Simulation summary

trigonal ordered RbZnAs0.5P0.5 (P-3m1), 2/2 SL / DFT-HSE06 / hole eff. mass (directional harmonic avg.) 0.183 m_e
Pd3AuIn (C2/c) / MACE-MPA-0 (machine-learned potential) / average volume per atom 16.8 Å³ per atom